{"formula": "the Σ11 (113)[1-10] symmetric tilt grain boundary in fcc Ir", "case": "pulled along its normal at 0 K with the lateral lattice held, 22-site bicrystal 2.7 Å across at its narrowest with boundaries 13 Å apart, 450 eV cutoff, strain counted from the clean bicrystal's length", "xc": "r2SCAN meta-GGA", "distance between the Ir-Ir neighbours that the load stretches most (at 0% strain) [Å]": 2.59, "maximum void radius under 0% tensile strain, atomic radii not subtracted [angstrom]": 2.0}